HSE06 gives In2PdSc(001) (Cmcm) (film 14.5 angstroms in thickness) (remark: doubtful: it includes the strain energy of another functional's geometry) a surface energy of 1.32 J/m². PBEsol gives AuLaS2(010) (C2/m) (film 6.9 angstroms in thickness) a surface energy of 0.54 J/m². HISS predicts that InCuAg4(110) (P4/mmm) (film 6.3 angstroms in thickness) (remark: doubtful: it includes the strain energy of another functional's geometry) has a surface energy of 0.86 J/m². HSE06 gives In2AuBaGe(100) (I4mm) (film 4.7 angstroms in thickness) (remark: doubtful: it includes the strain energy of another functional's geometry) a surface energy of 0.66 J/m².